Relaxed structures from a DFT study of interstitial Li at the B core of the 90° Shockley partial in BAs (F-43m)

They can include metastable forms and reference structures, such as a clean host or a free molecule. Learned potentials proposed many of the starting structures, and made any amorphous part.

The defect in the dipole's cell (As288B288Li, charge -1), relaxed in r2SCAN:
577
Lattice="16.5858 -16.6472 0.0114 18.557 16.6472 -0.0169 0 0 13.5337" pbc="T T T"
As 17.33 -14.207 0.035
B 19.238 -13.495 0.032
As 13.285 -11.451 0.022
As 19.149 -11.426 0.022
B 15.236 -10.743 0.024
B 21.063 -10.705 0.016
As 9.28 -8.693 0.016
As 15.202 -8.662 0.019
As 21.033 -8.655 0.012
B 11.254 -7.973 0.005
B 17.159 -7.969 0.018
As 17.177 -5.894 0.019
As 22.97 -5.936 0.005
B 24.91 -5.31 0.019
B 7.255 -5.182 0.013
B 13.265 -5.188 0.016
B 19.137 -5.204 0.015
As 24.925 -3.289 0.023
As 30.627 -3.191 0.018
As 7.182 -3.093 0.009
As 13.352 -3.105 0.022
As 19.217 -3.131 0.019
B 3.215 -2.43 0.032
B 15.363 -2.42 0.018
B 21.177 -2.446 0.013
As 21.336 -0.37 0.019
As 32.322 -0.371 0.028
As 15.595 -0.344 0.037
B 23.29 0.288 0.014
B 17.57 0.352 0.018
As 17.797 2.425 0.016
As 29.989 2.362 0.024
As 6.475 2.499 0.015
As 12.08 2.568 0.037
B 19.785 3.118 0.014
B 31.932 3.119 0.018
B 14.015 3.186 0.009
As 14.08 5.237 0.008
As 19.891 5.193 0.01
B 27.839 5.827 0.001
B 16.024 5.91 0.008
B 21.875 5.872 0.01
As 16.052 7.971 0.007
As 21.905 7.957 0.008
B 23.876 8.647 0.006
B 12.189 8.651 0.002
B 17.995 8.663 0.006
As 12.178 10.693 0.004
As 17.974 10.734 0.007
As 23.856 10.743 0.004
B 14.098 11.399 0
B 19.914 11.432 0.007
As 19.837 13.507 0.011
B 15.935 14.188 0.008
As 2.995 -0.339 0.08
B 30.351 0.29 0.061
B 1.006 0.353 0.055
B 6.715 0.407 0.087
B 11.656 0.569 0.341
B 9.956 0.56 1
As 9.328 2.544 1.526
As 10.305 -3.017 1.6
As 14.409 -14.22 1.721
B 16.333 -13.504 1.723
As 16.236 -11.432 1.715
As 22.035 -11.393 1.699
B 12.255 -10.792 1.711
B 18.17 -10.732 1.713
As 12.235 -8.681 1.703
As 18.134 -8.662 1.709
As 23.928 -8.642 1.682
B 8.291 -7.974 1.708
B 14.21 -7.977 1.712
B 20.073 -7.964 1.705
B 25.874 -8.002 1.695
As 25.873 -5.977 1.699
As 14.23 -5.884 1.715
As 20.088 -5.901 1.706
As 8.289 -5.848 1.7
B 27.789 -5.277 1.702
B 16.21 -5.199 1.713
B 22.034 -5.224 1.698
B 10.28 -5.134 1.655
As 22.095 -3.158 1.703
As 27.781 -3.229 1.702
As 4.241 -3.107 1.725
As 16.295 -3.119 1.72
B 24.041 -2.504 1.703
B 29.683 -2.507 1.707
B 6.197 -2.368 1.736
B 12.388 -2.364 1.69
B 18.278 -2.428 1.714
As 29.369 -0.472 1.714
As 18.458 -0.351 1.725
As 24.143 -0.41 1.706
B 20.431 0.341 1.715
B 26.145 0.252 1.697
B 33.242 0.342 1.713
B 14.706 0.367 1.735
As 26.737 2.275 1.7
As 14.904 2.443 1.709
As 20.73 2.409 1.707
As 3.635 2.455 1.718
B 28.875 2.96 1.701
B 16.866 3.13 1.708
B 22.769 3.074 1.704
B 5.508 3.199 1.7
B 11.178 3.31 1.692
As 28.827 5.1 1.696
As 16.966 5.202 1.702
As 22.855 5.162 1.7
As 11.205 5.316 1.693
B 24.86 5.818 1.698
B 13.143 5.942 1.695
B 18.929 5.893 1.701
B 7.355 5.978 1.651
As 24.878 7.942 1.695
As 13.158 7.982 1.694
As 18.965 7.969 1.699
B 15.089 8.666 1.696
B 20.925 8.661 1.699
As 15.068 10.723 1.696
As 20.908 10.744 1.7
B 16.992 11.425 1.697
B 22.864 11.452 1.699
As 16.916 13.493 1.698
B 18.83 14.2 1.7
As 18.622 16.292 1.711
As 12.748 -0.296 1.797
B 3.963 0.376 1.782
As 6.025 -0.267 1.881
As 9.855 -0.241 3.041
B 9.403 -2.303 3.297
B 8.346 3.281 3.252
As 8.33 5.304 3.314
As 17.329 -14.207 3.416
B 19.238 -13.491 3.416
As 13.286 -11.454 3.402
As 19.149 -11.425 3.404
B 15.237 -10.745 3.404
B 21.067 -10.717 3.397
As 9.279 -8.694 3.398
As 15.203 -8.665 3.402
As 21.035 -8.662 3.394
B 11.249 -7.962 3.39
B 17.159 -7.97 3.4
B 22.965 -7.975 3.379
As 17.179 -5.895 3.401
As 22.97 -5.936 3.387
As 11.257 -5.842 3.375
B 24.911 -5.31 3.381
B 13.251 -5.167 3.405
B 19.138 -5.203 3.398
B 7.309 -5.116 3.401
As 24.925 -3.288 3.382
As 30.629 -3.19 3.397
As 13.311 -3.071 3.418
As 19.22 -3.131 3.401
As 7.296 -2.977 3.398
B 26.829 -2.596 3.418
B 3.196 -2.434 3.409
B 15.339 -2.409 3.415
B 21.179 -2.446 3.397
As 21.342 -0.369 3.401
As 32.327 -0.371 3.399
As 2.968 -0.342 3.428
B 23.296 0.287 3.402
B 30.358 0.29 3.36
B 0.992 0.353 3.412
B 17.547 0.354 3.433
As 23.712 2.348 3.414
As 17.794 2.427 3.405
As 29.99 2.362 3.382
As 12.03 2.485 3.38
As 6.467 2.559 3.399
B 25.819 2.98 3.42
B 13.979 3.146 3.396
B 19.784 3.119 3.399
B 31.932 3.118 3.387
As 25.845 5.107 3.406
As 14.065 5.213 3.387
As 19.893 5.197 3.393
B 27.84 5.827 3.39
B 16.013 5.896 3.392
B 21.879 5.878 3.39
B 10.251 5.973 3.377
As 10.252 7.997 3.383
As 16.046 7.962 3.388
As 21.914 7.969 3.388
B 12.191 8.656 3.381
B 17.989 8.658 3.391
B 23.892 8.667 3.385
As 12.18 10.696 3.379
As 17.969 10.73 3.389
As 23.886 10.779 3.385
B 14.099 11.401 3.39
B 19.907 11.428 3.39
As 19.827 13.503 3.391
B 15.938 14.189 3.388
As 26.595 -0.59 3.549
As 15.551 -0.334 3.458
B 11.795 0.398 3.457
B 6.926 0.564 3.699
B 8.571 0.562 4.404
As 9.188 2.526 4.928
As 10.292 -3.01 5.048
As 24.294 -0.55 4.962
B 7.367 5.959 5.03
As 14.397 -14.224 5.104
B 16.326 -13.509 5.106
As 16.232 -11.436 5.098
As 22.035 -11.386 5.094
B 12.281 -10.756 5.091
B 18.167 -10.735 5.096
As 12.252 -8.661 5.083
As 18.132 -8.664 5.092
As 23.934 -8.647 5.064
B 8.29 -7.975 5.09
B 14.22 -7.964 5.091
B 20.071 -7.968 5.086
B 25.872 -7.982 5.081
As 25.871 -5.952 5.084
As 8.29 -5.851 5.088
As 14.238 -5.878 5.091
As 20.088 -5.907 5.087
B 27.807 -5.299 5.085
B 16.218 -5.195 5.093
B 22.03 -5.233 5.079
B 10.274 -5.131 5.071
As 27.794 -3.269 5.089
As 22.092 -3.181 5.08
As 4.223 -3.124 5.091
As 16.307 -3.119 5.097
B 24.032 -2.563 5.067
B 29.66 -2.496 5.082
B 6.158 -2.37 5.088
B 12.338 -2.351 5.13
B 18.292 -2.425 5.095
As 18.492 -0.35 5.109
As 29.508 -0.402 5.069
B 20.465 0.345 5.097
B 27.53 0.292 5.126
B 33.246 0.341 5.096
B 3.848 0.372 5.13
As 26.987 2.333 5.095
As 14.887 2.443 5.099
As 20.731 2.415 5.091
As 3.635 2.461 5.095
B 16.86 3.125 5.094
B 22.752 3.091 5.086
B 28.96 3.074 5.084
B 5.519 3.217 5.094
B 11.127 3.182 5.063
As 11.176 5.242 5.064
As 16.964 5.2 5.086
As 22.85 5.174 5.083
As 28.88 5.161 5.079
B 24.85 5.847 5.08
B 13.121 5.908 5.074
B 18.929 5.889 5.086
As 13.146 7.959 5.071
As 18.964 7.965 5.082
As 24.873 7.956 5.077
B 15.083 8.649 5.078
B 20.924 8.655 5.082
As 15.068 10.707 5.076
As 20.904 10.737 5.08
B 16.991 11.422 5.08
B 22.857 11.44 5.077
As 16.919 13.494 5.08
B 18.836 14.201 5.085
As 18.642 16.294 5.098
As 5.799 -0.287 5.177
B 14.581 0.374 5.16
As 12.502 -0.262 5.255
As 8.674 -0.269 6.407
B 9.134 -2.331 6.67
B 23.462 0.294 6.731
As 23.754 2.361 6.745
B 25.83 3.011 6.747
B 8.341 3.264 6.658
As 8.319 5.292 6.716
As 17.331 -14.207 6.799
B 19.238 -13.494 6.795
As 13.286 -11.451 6.788
As 19.151 -11.423 6.787
B 15.237 -10.742 6.79
B 21.065 -10.7 6.779
As 9.283 -8.688 6.783
As 15.204 -8.661 6.785
As 21.038 -8.648 6.777
B 11.256 -7.969 6.772
B 17.161 -7.966 6.785
B 22.971 -7.96 6.758
As 11.272 -5.861 6.755
As 17.183 -5.89 6.785
As 22.984 -5.916 6.768
B 24.924 -5.267 6.777
B 7.257 -5.174 6.779
B 13.264 -5.179 6.782
B 19.146 -5.199 6.782
As 24.962 -3.226 6.775
As 30.633 -3.201 6.767
As 7.189 -3.082 6.774
As 13.346 -3.093 6.784
As 19.234 -3.125 6.784
B 26.89 -2.597 6.787
B 3.215 -2.43 6.798
B 15.36 -2.415 6.787
B 21.205 -2.442 6.775
As 21.438 -0.372 6.752
As 32.329 -0.373 6.794
As 2.998 -0.339 6.844
As 15.585 -0.341 6.805
B 30.357 0.29 6.794
B 1.008 0.354 6.82
B 6.744 0.397 6.848
B 17.576 0.352 6.796
As 17.8 2.425 6.787
As 29.989 2.363 6.787
As 6.488 2.491 6.775
As 12.066 2.558 6.793
B 19.791 3.114 6.786
B 31.934 3.118 6.785
B 14.001 3.184 6.779
As 25.851 5.125 6.756
As 14.076 5.235 6.773
As 19.893 5.191 6.78
B 27.844 5.835 6.767
B 16.02 5.91 6.775
B 21.878 5.869 6.779
B 10.247 5.954 6.751
As 10.25 7.986 6.756
As 16.051 7.971 6.772
As 21.907 7.957 6.776
B 12.193 8.637 6.761
B 23.877 8.65 6.772
B 17.993 8.664 6.773
As 12.185 10.671 6.76
As 17.974 10.735 6.772
As 23.859 10.747 6.77
B 14.1 11.389 6.761
B 19.913 11.432 6.773
As 19.837 13.507 6.777
B 15.938 14.185 6.771
As 27.115 -0.587 6.891
B 11.607 0.575 7.068
B 9.955 0.576 7.747
As 9.326 2.548 8.286
As 23.928 -8.638 8.443
B 10.28 -5.13 8.421
As 10.303 -3.013 8.362
B 7.354 5.98 8.404
As 14.411 -14.219 8.488
B 16.335 -13.502 8.488
As 16.238 -11.43 8.481
As 22.035 -11.39 8.461
B 12.258 -10.788 8.478
B 18.172 -10.729 8.478
As 12.238 -8.677 8.47
As 18.139 -8.658 8.475
B 8.293 -7.969 8.475
B 14.213 -7.974 8.477
B 20.08 -7.957 8.471
B 25.869 -7.995 8.46
As 25.87 -5.965 8.465
As 14.234 -5.881 8.477
As 20.101 -5.892 8.472
As 8.29 -5.844 8.466
B 27.809 -5.339 8.469
B 16.217 -5.196 8.478
B 22.05 -5.209 8.464
As 27.811 -3.328 8.468
As 4.241 -3.106 8.491
As 16.306 -3.116 8.482
As 22.129 -3.141 8.469
B 29.695 -2.567 8.474
B 24.084 -2.482 8.469
B 6.198 -2.367 8.501
B 12.387 -2.36 8.457
B 18.298 -2.426 8.479
As 29.448 -0.537 8.481
As 18.517 -0.354 8.486
As 24.286 -0.407 8.471
As 12.734 -0.289 8.532
B 20.537 0.337 8.478
B 26.221 0.283 8.464
B 33.245 0.342 8.479
B 3.965 0.377 8.545
B 14.698 0.369 8.502
As 26.747 2.31 8.466
As 14.901 2.445 8.473
As 20.762 2.408 8.472
As 3.634 2.455 8.478
B 28.879 2.967 8.468
B 16.865 3.131 8.476
B 22.798 3.064 8.47
B 5.506 3.201 8.451
B 11.175 3.311 8.45
As 28.833 5.107 8.463
As 16.965 5.203 8.468
As 22.866 5.158 8.467
As 11.204 5.315 8.459
B 24.866 5.83 8.465
B 13.142 5.941 8.462
B 18.929 5.893 8.468
As 24.879 7.949 8.461
As 13.159 7.977 8.46
As 18.965 7.969 8.466
B 15.089 8.665 8.463
B 20.925 8.661 8.465
As 15.069 10.721 8.462
As 20.908 10.745 8.466
B 16.992 11.424 8.464
B 22.864 11.453 8.465
As 16.916 13.491 8.464
B 18.829 14.2 8.467
As 18.624 16.292 8.476
As 6.027 -0.268 8.635
As 9.831 -0.248 9.775
As 27.133 -0.585 10.032
B 8.32 3.298 9.983
B 22.972 -7.963 10.143
As 11.259 -5.84 10.14
B 26.893 -2.596 10.15
B 9.394 -2.31 10.065
As 12.03 2.49 10.139
As 8.32 5.319 10.071
B 10.247 5.973 10.14
As 10.25 7.999 10.148
As 17.33 -14.205 10.182
B 19.239 -13.489 10.18
As 13.287 -11.454 10.169
As 19.151 -11.422 10.17
B 15.238 -10.744 10.171
B 21.07 -10.712 10.161
As 9.282 -8.689 10.164
As 15.206 -8.664 10.167
As 21.04 -8.654 10.16
B 11.251 -7.959 10.157
B 17.162 -7.968 10.166
As 17.186 -5.892 10.166
As 22.984 -5.917 10.155
B 24.925 -5.267 10.155
B 13.256 -5.171 10.168
B 19.147 -5.199 10.164
B 7.308 -5.117 10.168
As 24.963 -3.224 10.162
As 30.635 -3.2 10.181
As 13.322 -3.08 10.172
As 19.238 -3.126 10.167
As 7.291 -2.98 10.165
B 3.196 -2.434 10.175
B 15.349 -2.411 10.176
B 21.208 -2.443 10.167
As 21.441 -0.373 10.2
As 32.336 -0.372 10.168
As 2.968 -0.341 10.192
As 15.576 -0.337 10.202
B 23.467 0.295 10.212
B 30.364 0.288 10.161
B 0.993 0.354 10.178
B 11.813 0.385 10.213
B 17.574 0.354 10.181
As 17.804 2.427 10.163
As 23.755 2.362 10.194
As 29.991 2.362 10.152
As 6.448 2.563 10.155
B 25.831 3.011 10.186
B 13.982 3.149 10.164
B 19.796 3.116 10.159
B 31.935 3.116 10.154
As 25.851 5.124 10.172
As 14.065 5.216 10.155
As 19.897 5.195 10.156
B 27.845 5.835 10.157
B 16.014 5.898 10.159
B 21.883 5.875 10.155
As 16.045 7.964 10.155
As 21.915 7.968 10.154
B 12.195 8.643 10.154
B 17.989 8.659 10.157
B 23.892 8.668 10.152
As 12.186 10.674 10.156
As 17.969 10.731 10.156
As 23.885 10.779 10.152
B 14.102 11.391 10.163
B 19.907 11.428 10.156
As 19.825 13.503 10.158
B 15.941 14.186 10.159
B 6.901 0.565 10.453
B 8.526 0.57 11.147
As 9.123 2.614 11.687
As 12.252 -8.662 11.849
As 23.933 -8.644 11.83
B 25.871 -7.982 11.846
B 10.276 -5.133 11.838
As 27.794 -3.269 11.849
As 10.294 -3.009 11.814
B 27.53 0.292 11.806
As 26.988 2.333 11.839
B 11.117 3.194 11.828
As 28.881 5.161 11.846
As 11.175 5.252 11.832
B 24.85 5.847 11.848
B 13.123 5.909 11.846
B 18.931 5.889 11.849
B 7.364 5.963 11.797
As 13.146 7.96 11.846
As 18.965 7.965 11.848
As 24.873 7.956 11.846
B 15.084 8.649 11.848
B 20.924 8.654 11.847
As 15.068 10.707 11.85
As 20.904 10.737 11.846
B 16.991 11.422 11.849
B 22.856 11.439 11.844
As 14.398 -14.224 11.873
B 16.327 -13.509 11.873
As 16.233 -11.435 11.866
As 22.032 -11.383 11.86
B 12.281 -10.757 11.859
B 18.168 -10.735 11.863
As 18.133 -8.664 11.859
B 8.291 -7.976 11.857
B 14.221 -7.966 11.857
B 20.072 -7.969 11.854
As 25.871 -5.951 11.85
As 8.29 -5.852 11.855
As 14.24 -5.881 11.856
As 20.087 -5.908 11.856
B 27.807 -5.299 11.854
B 16.219 -5.197 11.857
B 22.03 -5.234 11.851
As 22.091 -3.182 11.86
As 4.22 -3.125 11.858
As 16.31 -3.121 11.859
B 24.031 -2.565 11.872
B 29.661 -2.497 11.865
B 6.155 -2.372 11.856
B 12.359 -2.381 11.891
B 18.294 -2.426 11.856
As 18.496 -0.351 11.86
As 29.508 -0.402 11.883
As 5.787 -0.286 11.943
B 20.468 0.345 11.855
B 33.246 0.34 11.871
B 3.84 0.372 11.897
B 14.639 0.377 11.913
As 14.899 2.447 11.86
As 20.733 2.415 11.854
As 3.63 2.462 11.862
B 16.869 3.127 11.854
B 22.753 3.091 11.853
B 28.96 3.074 11.852
B 5.513 3.22 11.86
As 16.967 5.202 11.85
As 22.85 5.174 11.85
As 16.919 13.494 11.853
B 18.836 14.201 11.854
As 18.643 16.294 11.865
As 24.285 -0.552 11.986
As 12.616 -0.31 12.003
Li 10.515 0.773 12.065
As 8.628 -0.295 13.22
B 9.131 -2.35 13.446
As 26.58 -0.59 13.371
B 22.964 -7.974 13.528
As 11.271 -5.865 13.523
B 26.827 -2.595 13.518
As 23.711 2.349 13.527
B 25.818 2.981 13.514
B 8.323 3.283 13.451
As 25.844 5.108 13.522
As 8.313 5.307 13.492
B 10.246 5.956 13.521
As 10.25 7.988 13.522
